Calculated properties

the reaction CH3C(CH)OH* → CH2C(CH)OH* + H* on Ru(0001) by rev-vdW-DF2 (remark: not checked against measurements) => ΔE of reaction with adsorbates at infinite separation -0.19 eV
C2H5 + O → CH3CH + OH reaction with all species adsorbed on Mo(321) by RPBE//rev-vdW-DF2 (remark: not checked against measurements) => ΔE of reaction with adsorbates at infinite separation 0.76 eV